Computed values

bare Mo(110), Mo atom (bonded to 10 C, and to 3 Mo of the surface) of intact adsorbed Mo(C6H6)2, coverage 0.89 per nm²; r2SCAN ΔSCF on r2SCAN+rVV10 geometries (remark: not checked against measurements; partly dissociated, with a bond stretched by over 18%; at best metastable, as a reacted form is lower; less sure for a transition metal in a compound); ΔE_B(Mo 3d5/2) relative to Mo bound to 12 C in Mo(C6H6)2(g), with the adsorbate-free work function φ added to the Fermi-referenced E_B: 0.19 eV; Mo 3d5/2 binding-energy shift excluding final-state relaxation, with the pre-adsorption surface work function added (reference: Mo bonded to 12 C in gas-phase Mo(C6H6)2): 2.86 eV; screening contribution ΔE_scr to the Mo 3d5/2 XPS shift from Mo with 12 C nearest neighbours in Mo(C6H6)2 vapour, after adding the surface's pre-adsorption work function: -2.67 eV